Computed values

compound & symmetry & theory & result & measured \\
\hline
MgTiN2 & Pmmn & HSE06 & calculated minimum vertical gap between the valence and conduction bands 1.64 eV & - \\
AgCrTe2 & R3m & HSE06 & calculated energy gap 0.47 eV & - \\
D0a NbPt3 & - & PET-OMAD, Reuss's bound at 300 K (on a structure that the potential relaxed and DFT didn't) & bulk modulus in the Reuss approximation at 300 K computed with a machine-learned force field 250 GPa & - \\
Ba3In2O5Cl2 & I213, No. 199 & an optimally tuned hybrid (PBE-based) & tuned short-range exact-exchange mixing parameter 24.0 %; Wannier spread Ω of the orbital used for tuning 1.78 Å² & - \\
CsBa2Au2Cd & P4/mmm & PBE & mean atomic volume 38.3 Å^3/atom & - \\
RhSeCl & P63mc, No. 186 & r2SCAN+rVV10 & magnetization M 0.00 Bohr magnetons per atom & - \\
Li2Ti2CO2 & P-3m1 & r2SCAN & magnetization M 0.00 Bohr magnetons per atom & - \\
2H-CuFeO2 & P63/mmc & r2SCAN+U & E_f -1.26 eV per atom & CuFeO2 (α): formation enthalpy = -513 kJ/mol (298 K) \\
gupeiite (triiron silicide) & - & r2SCAN, from the Fermi surface & average plasma frequency ωp 6.29 eV & - \\
LiZrIrPt & F-43m & r2SCAN & E_f -0.80 eV per atom & - \\
Rb2LiAlF6 & Fm-3m, No. 225 & PBEsol & calculated energy gap 7.52 eV & - \\
LiMnSe2 & I41/amd, No. 141 & r2SCAN & root-mean-square Fermi speed ⟨v_F²⟩^(1/2) 7.09 10⁵ m/s; difference in squared plasma frequency (majority spin minus minority spin) 11.5 eV² & - \\